DFT results

r²SCAN+rVV10 gives the reaction O-InMe(dmp)* + H2O → O-In(OH)(dmp)* + CH4 (co-reactant's ligand exchange; following O-H* + InMe2(dmp) → O-InMe(dmp)* + CH4; the grafted In is bonded to two OH of the surface; dmp = 3-dimethylaminopropyl) on β-Ga$_2$O$_3$(010), hydroxylated, terminal OH 5.8 nm⁻², bridging OH 5.8 nm⁻² (surface cell area 1.37 nm²) a d(In–O) at the TS (bond formed) of 2.41 Å, a d(H–O) at the TS (bond formed) of 4.75 Å, a d(H–C) at the TS (bond formed) of 1.44 Å, a R(O-H) in the transition-state geometry, shorter of the two bonds broken of 0.96 Å, a TS bond length of the longer of the two O–H bonds that are cleaved of 1.22 Å and a TS bond length of the In–C bond that is cleaved of 2.51 Å.